Computed values

According to GGA-PBEsol, a (010)-oriented Ag2GeS2Te surface (Imm2) (11.9 Å film) has an E_vac − E_CBM of 4.73 eV.

According to r2SCAN+rVV10, the (11-20) surface of RbLiRhF6 (P312) (7.9 Å film) has an E_vac − E_CBM of 6.95 eV.

According to r²SCAN, a (11-20)-oriented RbSbTe2 surface (R3m) (8.9 Å film) has an E_vac − E_CBM of 2.77 eV.

At the LDA level, the (010) surface of alpha-PbO2 (Pbcn) (11.9 Å film) shows an E_vac − E_CBM of 7.15 eV.

According to r²SCAN, the (11-20) surface of ScSH (P-6m2) (6.9 Å film) has an E_vac − E_CBM of 3.70 eV.

According to HSE06+D3(BJ), a nanosheet of USeO5 (P21/m) (2 layers) has an E_vac − E_CBM of 3.91 eV.

At the HSE06+D3(BJ) level, a nanosheet of platinum ditelluride (PtTe2) (C2/m) (1 layer) (remark: doubtful: this k-mesh is coarse for a metal) shows an E_vac − E_CBM of 4.00 eV.

At the r²SCAN level, the (10-11) surface of A-type Y2O3 (P-3m1) (16.6 Å film) shows an E_vac − E_CBM of 1.05 eV. Measurements on Y2O3 (Ia-3) find an electron affinity of 1.84 eV.

At the r²SCAN level, a (110)-oriented CoCaLiH6 surface (F-43m) (4.7 Å film) shows an E_vac − E_CBM of 2.14 eV.

According to r²SCAN, a (110)-oriented SnGe3 surface (Pmm2) (7.1 Å film, hydrogen-capped) has an E_vac − E_CBM of 3.45 eV.

At the PBEsol+D3(BJ) level, a (11-20)-oriented AlGa3P3Sb surface (R3m) (4.0 Å film) shows an E_vac − E_CBM of 3.59 eV.

At the HISS+SOC level, a thin (010)-oriented layer of HgMgS2 (about 9 Å thick (on the ordered crystal's own axes), with Cd for the outermost Hg) shows an E_vac − E_CBM of 4.08 eV.

At the HSE06 level, a (110)-oriented SnPb3Se4 surface (P4/mmm) (15.1 Å film) shows an E_vac − E_CBM of 3.61 eV.

According to r²SCAN, a (010)-oriented NiLi2O3 surface (C2/m) (4.2 Å film) (remark: doubtful) has an E_vac − E_CBM of 5.47 eV.

According to MS1, a sheet of Ge2SeTe (Pmc21) (2 layers) (remark: doubtful) has an E_vac − E_CBM of 3.55 eV.

At the HISS level, a (11-20)-oriented Zn2Hg2S3Te surface (P3m1) (6.1 Å film) shows an E_vac − E_CBM of 3.68 eV.